Calculated properties

| Crystal | Case | Theory | Remark | ¹⁷O C_Q [MHz] |
|---|---|---|---|---|
| a-InGaZnO4 at a low density of 5.24 g/cm³ | O atom (bonded to 2 In and 1 Ga at 1.82 to 2.15 Å), quenched, defect-free, sample ID 5 | r2SCAN with semicore states | such values missed their lab check; a learned potential made the glass | 4.08 |
| non-crystalline In-Zn oxide of metal composition In:Zn = 1:2 | O atom (bonded to 1 In and 3 Zn at 1.93 to 2.14 Å), quenched, defect-free, sample ID 1 | r2SCAN with semicore states | such values missed their lab check; a learned potential made the glass | -4.25 |
| non-crystalline Ga2O3 | O atom (bonded to 4 Ga; 2.65 Å from the defect) at an O vacancy holding one H (charge -1; as H on metal; the missing O was bonded to 3 Ga; nearest metals Ga at 1.7 Å, Ga at 1.9 Å, Ga at 2.2 Å, Ga at 2.7 Å and Ga at 3.2 Å) | HSE06 on r2SCAN geometries | such values missed their lab check; a learned potential made the glass; metals trap two of the electrons, and in HSE06 such forms are almost never as stable as charge +1 | 3.23 |
| non-crystalline In-Zn oxide of metal composition In:Zn = 1:3 | O atom (bonded to 1 In and 3 Zn at 1.97 to 2.22 Å), quenched, defect-free, sample ID 4 | LAK on r2SCAN geometries | such values missed their lab check; a learned potential made the glass | -2.31 |